| Compound | Symmetry | Case | Method | Remark | Rh-rich equilibrium activation enthalpy of diffusion via V_Rh, with its most stable site as the zero of energy [eV] | Equilibrium activation energy Q for diffusion via Rh vacancies in the Al-rich limit, measured from its lowest-energy site [eV] |
|---|---|---|---|---|---|---|
| RhAl | Pm-3m | dissolved Ca, rich limits set by the pure elements or spontaneous vacancies, ignoring other compounds | PBEsol on r2SCAN geometries | the same calculation in r2SCAN missed its lab check; may not be converged with the cell's size; this route is in doubt | 9.45 | 3.64 |